Computed values

* Bi2RuFeO6 in R3: RPBE volume 13.3 Å³/atom
* Ta3Ni2Si in Fd-3m, at 5 GPa: GGA-PBEsol volume 13.8 Å³/atom